Computed values

Formula & Symmetry & System & Method & Remark & Total magnetic moment per cell [μ_B] & Largest atomic spin magnetic moment [μ_B] \\
\hline
InScO₃ & No. 161 & substitutional Pb on the In site (Pb_In), 1-in-8 replacement & r²SCAN+rVV10 & - & 1 & 0.157 \\
BeTeO4 & I-4 & Au substituting for Be, 1 in 5 & mBJ & - & 1 & 0.579 \\
magnesiochromite (MgCr₂O₄) & - & neutral Cr-on-Mg antisite defect (Cr_Mg), periodic cell with 28 atoms & r2SCAN & not the ground state & 28 & 3.602 \\
AlSb & No. 156 & neutral Al vacancy (V_Al), +2.25% biaxial strain in the (0001) plane, 36-atom supercell & LDA & doubtful & 0.148 & 0.013 \\
willemite-II Si₃N₄ & No. 220 & substitutional C on the N site (C_N), 6.25% C doping & PBE+D3 & - & 0.999 & 0.346 \\
Li4Nb3Mn3Te2O16 & Cm & neutral O vacancy (site 2 of 12), 28-atom cell & PBEsol & not the ground state; doubtful: the moment doesn't fit the electron count, so bands are partly filled on this k-mesh & 14.44 & 4.333 \\
HfSnMoS6 & - & In substituting for Sn in a sheet, 1 in 4 & PBEsol & doubtful: the moment doesn't fit the electron count, so bands are partly filled on this k-mesh & 0.500 & 0.222 \\
Al2TeSe & - & Bi substituting for Se in a sheet, 1 in 9 & PBEsol & - & 1 & 0.217 \\